DFT results

* reaction MoI4* + SiH3* → MoI3* + SiH3I* on the Si-terminated Mo3Si(110) surface: harmonic transition-state theory on optB88-vdW//rev-vdW-DF2 (remark: the same calculation in rev-vdW-DF2 missed its lab check on barriers; only an estimate, as no saddle converged) log10 of the reverse reaction rate per site in s⁻¹ at unit coverages and 300 °C -1.7
* m-HfO2, oxygen divacancy, charge -3, spin 1/2, on the O site with 4 Hf at a mean 2.20 Å and the O site with 4 Hf at a mean 2.20 Å, about Ci symmetry, nucleus: Hf with 6 O at 2.06 to 2.28 Å, 3.36 Å from the atom with the most spin, mean of 2 alike: HSE06 local spin population from Voronoi analysis 0.070 electrons, site-projected net spin of s character (PAW sphere) 0.001 electrons, local p-channel spin population (PAW-sphere projection) 0.001 electrons, atomic d spin population ρ_d (PAW sphere) 0.046 electrons
* product complex that precedes separation into Al(CH3)2(NH2) and Si(CH3)(NH2)3 in the vapor-phase Al(CH3)3 + Si(NH2)4 reaction, singlet; second reactant: a molecular model of an amino group; surface modeled: silicon nitride: PBE0-D3(BJ)//ωB97X-D3(BJ) (remark: not checked against measurements) enthalpy at 298 K with respect to the infinitely separated reactants -129.5 kJ/mol
* supported Au_2 cluster on bare MgO(100), lowest form found, unreacted with the surface: r2SCAN+rVV10 (remark: this method missed its lab check) E_b/n relative to isolated adatoms (positive = attractive) 0.88 eV, detachment energy of one atom to an isolated adatom 1.75 eV, per-atom energy with the bulk metal as zero 1.60 eV, mean adsorption energy per atom relative to free atoms (positive = exothermic) 2.22 eV